Calculated properties

ZrTeSe in No. 156 was studied in r²SCAN+D4, where its volume equals 28.9 Å³/atom.
InAl2As3 (indium aluminum arsenide) in No. 44 was studied in r²SCAN+rVV10 (remark: without LO-TO splitting), where its highest zone-center phonon equals 359 cm-1.
Ce4MgRh6Ge6 (cerium magnesium rhodium germanide) in No. 229 was studied in DFT (r2SCAN), where its theoretical band gap equals 0.00 eV.
Within DFT (r2SCAN), Li4Al2Si (lithium aluminum silicide) in No. 166 is found to have a magnetic moment of 0.00 μB/atom.
Mg2Ca2GeSi in No. 99 was studied in DFT (r2SCAN), where its formation energy equals -0.56 eV/atom.
KLiTe (potassium lithium telluride) in No. 62 was studied in HSE06+D3, where its theoretical least direct gap equals 3.73 eV, its density equals 3.66 g/cm³ and its energy above competing phases equals 22 meV/atom.
Within DFT (r2SCAN), chromium diphosphide (CrP2) in No. 12 is found to have a formation energy of -0.35 eV/atom.
SbTe2 in P-3m1 was studied in vdW-DF3-opt2, where its theoretical band gap equals 0.00 eV.
CsCeCuS3 (cesium cerium copper sulfide) in No. 63 was studied in DFT (r2SCAN), where its volume equals 27.1 Å³/atom.
Within DD-r²SCANH with spin-orbit coupling, TlCuZrS3 (thallium copper zirconium sulfide) in No. 63 is found to have a theoretical band gap of 1.52 eV.
Within DFT (r2SCAN), CsVWO6 (cesium vanadium tungsten oxide) in No. 46 is found to have an electronic permittivity of 4.90, a lowest optical vibration of -39 cm⁻¹, a highest vibration at Γ, with the longitudinal shift of 979 cm⁻¹, a largest principal refractive index of 2.31 and a largest principal Born charge of V of 7.63 e.
Within r²SCAN, averaged at 300 K, InGa2Se3 (indium gallium selenide) in No. 8 is found to have a mean hole mass of 0.49 mₑ.